Calculated properties

LaIr$_{2}$O$_{6}$ (space group P$\bar{3}$1m)
functional: r2SCAN
magnetic moment: 0.00 μB/atom

RaBON (space group R-3c)
functional: r²SCAN+D4
E$_{form}$: -1.99 eV/atom

Ba3La4O9 (space group R3)
functional: HSE06
atomic volume: 19.6 Å³ per atom

Ca$_{10}$NiCr$_{9}$O$_{38}$(O$_{2}$) (space group C2)
functional: r²SCAN+U
compression modulus: 75 GPa